First-principles data

DFT (PBEsol) gives Co2PtNiSi4 (space group Pm) a mean density of states in a window of roughly ±0.2 eV centred on EF of 0.296 states/eV per atom.
DFT (PBE) gives SrZrSe3 (space group P6_3/mmc, no. 194) (remark: doubtful) a mean density of states in a window of roughly ±0.2 eV centred on EF of 0.199 states/eV per atom.
revPBE+D3(BJ) gives S (space group Pm-3m, no. 221) a mean density of states in a window of roughly ±0.2 eV centred on EF of 0.438 states/eV per atom and an elastic stiffness c44 of 9.70 GPa.
DFT (PBEsol) predicts that Ni2PtPd (space group C2/m) (-3% biaxial strain in the (001) plane) has a mean density of states in a window of roughly ±0.2 eV centred on EF of 1.465 states/eV per atom, an avg. Fermi velocity vF of 2.642 10⁵ m/s, a spin polarization ratio near the Fermi energy of -62.69 %, a maximum local spin moment of 0.756 μ_B, a total energy per atom referenced to zero strain of 26.28 meV atom⁻¹ and a mean in-plane stress (negative in compression) of -11.26 GPa.
DFT (PBEsol) gives Fe2CoNiB4 (space group Pm, no. 6) ((100) plane strained biaxially by -1%) a mean density of states in a window of roughly ±0.2 eV centred on EF of 0.490 states/eV per atom, a spin polarization ratio near the Fermi energy of -58.15 %, a maximum local spin moment of 0.680 μ_B, a total energy per atom referenced to zero strain of 2.414 meV atom⁻¹ and a mean in-plane stress (negative in compression) of -5.278 GPa.
DFT-LDA predicts that Sn2PbSi5 (space group Cmm2) (on the lattice of Sn2GeSi5) has a mean density of states in a window of roughly ±0.2 eV centred on EF of 0.059 states/eV per atom.
DFT-LDA gives Hf2TiNbN4 (space group Pmmm, no. 47) a mean density of states in a window of roughly ±0.2 eV centred on EF of 0.384 states/eV per atom.
DFT (PBEsol) gives BiRuO3 (space group R3c) (-4.5% uniaxial strain along [0001], other dimensions held) a mean density of states in a window of roughly ±0.2 eV centred on EF of 0.537 states/eV per atom, a total energy per atom referenced to zero strain of 20.84 meV atom⁻¹ and a uniaxial stress (tension positive) of -13.25 GPa.
r2SCAN meta-GGA gives Ta2Nb2AsP3 (space group Pmm2, no. 25) (under uniaxial strain of +2.4% in the [100] direction) (remark: doubtful: the k-mesh, or the interpolation on it, may be too coarse) a mean density of states in a window of roughly ±0.2 eV centred on EF of 0.106 states/eV per atom.
DFT (PBEsol) predicts that YScPb (space group I4/mmm, no. 139) has a mean density of states in a window of roughly ±0.2 eV centred on EF of 1.334 states/eV per atom.
optB88-vdW predicts that ordered Hf0.5Ti0.5Si2 (space group F222, no. 22) has a mean density of states in a window of roughly ±0.2 eV centred on EF of 0.343 states/eV per atom.
DFT (PBE) predicts that SrGa2 (space group P6/mmm, no. 191) has a mean density of states in a window of roughly ±0.2 eV centred on EF of 0.434 states/eV per atom and an avg. Fermi velocity vF of 5.654 10⁵ m/s.